Computed values

Q: What does DD-PBE0 on HSE06 geometries give for a complex of a La atom occupying a Zr lattice site and a N atom occupying an O lattice site (La_Zr–N_O) in monoclinic zirconia (charge +3, spin 1/2, on the O site with 3 Zr at a mean 2.09 Å, about C1 symmetry, nucleus: Zr with 7 O at 2.04 to 2.31 Å, 3.08 Å from the atom with the most spin) (remark: the isotropic part is numerically unsure by about 3 MHz; the isotropic part lacks core polarization)?
A: The ⁹¹Zr Fermi contact term A_iso is -16.3 MHz.